formula; space group; method; remark; result
ScSbO4; Cmmm; DFT (r2SCAN); without LO-TO splitting; highest zone-center phonon frequency 772 cm⁻¹
monoclinic Mo3Al8 intermetallic; C2/m, No. 12; DFT (r2SCAN); -; calculated band gap 0.00 eV